DFT results

Task: estimate the GGA-PBEsol result for Mg$_{3}$HgZn$_{4}$Se$_{8}$ (P3m1).
Answer: volume per atom 25 Å^3/atom

Task: estimate the PET-OMat-S (machine-learned potential) result for BiSb$_{3}$Te$_{6}$ (C2/m) (C2/m-ordered, unlike-pair fraction 47%).
Answer: volume per atom 33 Å^3/atom

Task: estimate the r²SCAN result for ZnCdO$_{4}$ (P2$_{1}$/c).
Answer: volume per atom 11 Å^3/atom

Q: What does GGA-PBEsol give for RhSnTe (P2$_{1}$/c) (1 GPa)?
A: The volume per atom is 22 Å^3/atom.